Computed values

1. monoclinic VAgSi2O6 in C2/c: r²SCAN net magnetic moment μ 0.2 μB per atom
2. CsCl-type RhFe: PBEsol net magnetic moment μ 2.1 μB per atom; vs measured: saturation moment per atom = 1.85 μB (CsCl-type, polycrystal, 52.0 at.% Rh; high-temperature ferromagnetic phase, extrapolated to 0 K, magnetization)
3. FeNiB in Ima2, at 8 GPa: LDA net magnetic moment μ 0.6 μB per atom
4. monoclinic FeLiNa3O3 in Cc: PBE+U net magnetic moment μ 0.0 μB per atom
5. GdNi9Al2 in R-3m: PBE+U net magnetic moment μ 0.5 μB per atom
6. cubic Fe4NbTi in F-43m: PBE net magnetic moment μ 0.9 μB per atom
7. hexagonal VSe in P63mc: SCAN net magnetic moment μ 1.5 μB per atom
8. Ni in Fm-3m: LDA net magnetic moment μ 0.6 μB per atom; vs measured: saturation moment per atom = 0.606 μB (extrapolated to 0 K)
9. tetragonal PtCoW6 in P4/mmm: r²SCAN net magnetic moment μ 0.2 μB per atom
10. trigonal ReWSe3Te in P3m1: LDA net magnetic moment μ 0.0 μB per atom
11. monoclinic GaFe2Sb in P21, biaxially strained by -0.8% in the (001) plane: PBE net magnetic moment μ 0.6 μB per atom
12. orthorhombic NdOCl in Cmme, at the lattice parameters of NdOBr: PBEsol net magnetic moment μ 0.0 μB per atom
13. cubic MnTiCa2O6 in Fm-3m: PBE (remark: not the ground state) net magnetic moment μ 0.3 μB per atom
14. Zr3VC4 in Pm-3m, on the lattice of Zr3TaC4: PBEsol net magnetic moment μ 0.0 μB per atom
15. tetragonal RuSrO3 in I4/mcm, biaxially strained by -2.4% in the (100) plane: PBE net magnetic moment μ 0.3 μB per atom; vs measured: unstrained RuSrO3 (perovskite): saturation moment per atom = 0.32 μB (approximate, ground state)
16. cubic BiCo2Ti in Fm-3m: LDA net magnetic moment μ 0.2 μB per atom
17. monoclinic IrRuLi4O6 in C2, biaxially strained by +2.4% in the (010) plane: PBEsol net magnetic moment μ 0.2 μB per atom
18. orthorhombic V2TaNbO8 in Pmmm: PBE net magnetic moment μ 0.3 μB per atom
19. rhombohedral Co3Mn3S8 in R-3m, biaxially strained by +2.4% in the (0001) plane: LDA net magnetic moment μ 0.4 μB per atom
20. Bi2MnFeO6 in R3, +3% biaxial strain in the (0001) plane, other dimensions held: PBEsol net magnetic moment μ 0.7 μB per atom
21. tau-boride Co21Zr2B6: rVV10 net magnetic moment μ 0.7 μB per atom
22. monoclinic MnCdTe2 in C2/m: LDA net magnetic moment μ 0.0 μB per atom
23. MnCl2 in C2/m, -1% uniaxial strain along [100]: vdW-DF-cx net magnetic moment μ 0.0 μB per atom
24. BaCaRu2O6 in I-42m, on the lattice of SrCaRu2O6: PBEsol net magnetic moment μ 0.3 μB per atom
25. rhombohedral V2Te3 in R-3, biaxially strained by -2% in the (0001) plane: optB86b-vdW net magnetic moment μ 0.8 μB per atom
26. cubic elpasolite VKRb2F6: PBEsol net magnetic moment μ 0.2 μB per atom
27. hexagonal AlNiMn in P63/mmc: LDA net magnetic moment μ 1.0 μB per atom
28. trigonal FePtAgF6 in P-31c: PBE+U net magnetic moment μ 0.3 μB per atom
29. VZr in Pm-3m: PBEsol net magnetic moment μ 0.0 μB per atom
30. NaCl-type HoAs: r²SCAN (remark: not the ground state) net magnetic moment μ 2.0 μB per atom
31. Ir2Co5Ni in C2/m: PBEsol net magnetic moment μ 1.1 μB per atom
32. orthorhombic PdPtCo2 in Pmmm: PBEsol net magnetic moment μ 1.1 μB per atom